thermal atomic layer deposition of iridium on the Ir(111) surface from IrCp(C2H4)2 followed by O2 and then CH3OH, doses: 10 Pa for 2 s then 100 Pa for 10 s then 100 Pa for 10 s, with 5 s purges by a mean-field microkinetic model on optB88-vdW//rev-vdW-DF2 (worse than guessing on published processes) (remark: this model missed its lab check; the model has no sink for the precursor's carbon, so any that stays limits growth; no growth of Ir, with solid C favoured; that may be false, as this functional puts deposition too far uphill; the cycles swing, perhaps falsely, and their mean is taken) -> net Ir loading per cycle at T = 300 °C 0.025 atoms/nm²